Calculated properties

Calculations on an Ir_B center in monoclinic Al7BN8 (space group #8) (an ordered alloy) with DFT (r2SCAN) yield a nearest-neighbour distance dNN of Ir (neighbour: N), charge -3 of 2.19 Å, an Ir dopant offset from the lattice site at q = -3 of 0.58 Å, a nearest-neighbour distance dNN of Ir (neighbour: N), charge -4 of 2.22 Å and an Ir dopant offset from the lattice site at q = -4 of 0.77 Å.
Calculations on an Ir_In center in monoclinic ordered In0.125Al0.875N (space group #8) (an ordered alloy) with DD-RSH-CAM yield a nearest-neighbour distance dNN of Ir (neighbour: N), charge +2 of 1.90 Å, an Ir dopant offset from the lattice site at q = +2 of 0.10 Å, a nearest-neighbour distance dNN of Ir (neighbour: N), charge +1 of 1.96 Å, an Ir dopant offset from the lattice site at q = +1 of 0.14 Å, a nearest-neighbour distance dNN of Ir (neighbour: N), charge 0 of 2.02 Å and an Ir dopant offset from the lattice site at q = 0 of 0.08 Å.
With hybrid DFT (HSE06), we obtain for an Ir_Sc center in monoclinic ordered Sc0.125Al0.875N (space group #8) (an ordered alloy) a nearest-neighbour distance dNN of Ir (neighbour: N), charge -1 of 2.08 Å, an Ir dopant offset from the lattice site at q = -1 of 0.22 Å, a nearest-neighbour distance dNN of Ir (neighbour: N), charge -2 of 2.02 Å, an Ir dopant offset from the lattice site at q = -2 of 0.54 Å, a nearest-neighbour distance dNN of Ir (neighbour: N), charge -3 of 2.06 Å and an Ir dopant offset from the lattice site at q = -3 of 0.61 Å.